Relaxed structures from a DFT study of the aqueous cleavage of the Si-O bond of Si(NH2)(OH)2-OSiH3 (a cluster model of silicon oxynitride) by H2PO4⁻; 3 further explicit waters

They can include metastable forms and fragments. Learned potentials proposed many of the starting structures.

The reactants' complex (15 H, 1 N, 10 O, 1 P and 2 Si atoms, charge -1, singlet), relaxed in B3LYP-D4 in a continuum of water:
29
pbc="F F F"
N -0.064 0.674 1.259
Si 1.128 -0.57 0.626
O 1.143 -1.735 1.765
O 0.652 -0.949 -0.828
O 2.572 0.178 0.72
Si 3.726 1.024 -0.097
O -2.44 -0.703 0.751
P -2.812 -1.166 -0.649
O -1.627 -2.068 -1.221
O -2.87 0.114 -1.621
O -4.104 -1.903 -0.798
O 0.113 2.997 -0.454
O -1.336 -2.614 2.293
O -0.41 0.992 -2.238
H 0.056 0.891 2.254
H -0.007 1.573 0.733
H 0.263 -2.141 2
H -0.697 -1.667 -1.055
H 4.058 0.339 -1.369
H 4.928 1.098 0.764
H 3.233 2.392 -0.388
H -1.032 0.292 1.123
H -1.977 0.491 -1.865
H 1.041 3.272 -0.516
H -0.024 2.391 -1.221
H -1.835 -1.929 1.769
H -1.592 -2.467 3.216
H -0.171 0.951 -3.176
H 0.085 0.243 -1.78

The products' complex (15 H, 1 N, 10 O, 1 P and 2 Si atoms, charge -1, singlet), relaxed in B3LYP-D4 in a continuum of water:
29
pbc="F F F"
N 2.151 0.353 1.907
Si 1.252 0.386 0.319
O 2.198 1.273 -0.634
O 1.134 -1.144 -0.158
O -1.02 0.443 -2.45
Si -0.809 -1.042 -3.134
O -2.19 2.076 1.759
P -1.73 0.837 1.039
O -1.721 -0.424 1.912
O -2.39 0.594 -0.314
O -0.138 1.123 0.678
O -0.838 -2.609 0.741
O 0.266 -0.694 3.66
O 0.919 2.304 -2.693
H 1.527 -0.05 2.661
H 2.432 1.29 2.222
H 1.777 1.719 -1.432
H 0.393 -1.75 0.161
H -1.581 -1.137 -4.402
H -1.271 -2.114 -2.218
H 0.627 -1.235 -3.453
H 3.006 -0.217 1.877
H -1.567 0.516 -1.583
H -1.414 -2.847 -0.001
H -1.287 -1.832 1.189
H -0.538 -0.573 3.077
H 0.106 -0.134 4.435
H 0.134 1.699 -2.66
H 0.571 3.19 -2.507

An intermediate (15 H, 1 N, 10 O, 1 P and 2 Si atoms, charge -1, singlet), relaxed in B3LYP-D4 in a continuum of water:
29
pbc="F F F"
N -1.399 -1.723 2.575
Si -0.897 -0.851 0.87
O -2.229 -1.596 0.222
O 0.549 -1.659 1.024
O -1.128 0.597 1.666
Si -1.049 2.173 1.204
O -0.447 -0.003 -0.629
P 0.517 -0.237 -1.846
O 1.01 1.225 -2.263
O -0.243 -0.776 -3.031
O 1.697 -1.074 -1.378
O 3.768 -0.073 0.001
O -2.789 -1.315 -2.457
O 2.805 2.372 -0.669
H -1.392 -2.744 2.504
H -0.757 -1.473 3.333
H -3.31 -0.519 -2.64
H 3.009 -0.484 -0.497
H -1.963 2.471 0.075
H 0.33 2.575 0.84
H -1.473 2.977 2.377
H -2.337 -1.45 2.878
H 1.135 -1.548 0.24
H 3.628 -0.328 0.926
H 3.228 1.55 -0.309
H -1.858 -1.087 -2.738
H -2.415 -1.437 -0.735
H 2.352 2.776 0.088
H 1.658 1.661 -1.633

An intermediate (15 H, 1 N, 10 O, 1 P and 2 Si atoms, charge -1, singlet), relaxed in B3LYP-D4 in a continuum of water:
29
pbc="F F F"
N -0.873 0.897 2.315
Si 0.151 0.463 0.664
O -0.069 -1.111 0.86
O -0.991 1.406 -0.134
O 1.433 1.255 1.384
Si 2.936 1.697 0.886
O 1.199 0.323 -0.88
P 1.192 0.186 -2.398
O 2.227 0.944 -3.145
O -0.295 0.692 -2.779
O 1.253 -1.34 -2.772
O 0.335 -2.827 -0.94
O -3.601 0.322 0.235
O -2.484 -1.968 1.401
H -0.912 1.902 2.507
H -1.839 0.562 2.273
H -0.443 0.862 -3.724
H 1.021 -3.431 -0.62
H 3.774 0.533 0.51
H 3.575 2.37 2.045
H 2.892 2.66 -0.241
H -0.441 0.455 3.13
H 0.874 -1.982 -2.047
H 0.197 -2.12 -0.181
H -0.901 1.423 -1.103
H -1.539 -1.663 1.205
H -3.311 -0.527 0.641
H -2.754 0.78 0.052
H -2.609 -2.763 0.861
